Simulation summary

Au<sub>3</sub>ScO<sub>6</sub> (space group P-1, No. 2), scandium interstitial, atomic chemical potentials pinned by the products of host decomposition
functional: r²SCAN with HSE06 band edges
remark: further charges may be stable
formation energy with Fermi level at valence band top (charge +3): 0.64 eV

monobasic potassium phosphate (space group Fdd2, No. 43), absolute temperature 300 K
functional: DFT-r2SCAN
lattice thermal conductivity in 100 nm grains: 1.8 W/(m K)
lattice thermal diffusivity: 1.1 mm²/s
heat capacity weighted anharmonic linewidth percent of frequency: 3.1

rutile tin(IV) oxide, antimony incorporated on the tin sublattice
functional: DFT-HSE06
remark: further charges may be stable
transition level above valence band (+1/0): 2.81 eV
measured: SnO2 (P42/mnm): defect level below the conduction band = 35 meV, or 0.035 eV (for Sb, donor)

WMo<sub>2</sub>S<sub>6</sub> (space group P3m1, No. 156)
functional: HSE06 with spin–orbit coupling
undoped conductivity over relaxation time (c, 900 K): 0.00023 ×10¹⁸ per Ω m s